MoSi2-type Au2Al (space group I4/mmm), uniaxial strain ∥ [110]: +0.8% by r²SCAN -> N(E) within ~0.2 eV of EF 0.228 states/eV per atom, average electron speed at the Fermi level 12.20 10⁵ m/s, E_strain 0.366 meV atom⁻¹, uniaxial stress σ (positive in tension) 0.840 GPa